{"compound": "monoclinic HfO2", "space_group": "P2_1/c, monoclinic", "system": "interstitial Au atom (Au_i), spin state with total moment 0 μB for defect charge +1 and 1 μB for defect charge 0", "method": "DD-r2SCAN", "remark": "one charge is never the lowest (negative U); such barriers missed their lab check, and real ones can be far lower", "Marcus barrier for electron capture in charge state +1 [eV]": 0.13}
{"compound": "Si", "system": "substitutional C dopant paired with a substitutional Zn dopant (C_Si–Zn_Si), spin state with total moment 2 μB for defect charge 0 and 1 μB for defect charge -1", "method": "HISS", "remark": "the spin is unsure; such barriers missed their lab check, and real ones can be far lower", "Marcus barrier for electron capture in charge state 0 [eV]": 0.64, "Marcus activation energy for hole capture by the defect in charge state -1 [eV]": 0.12}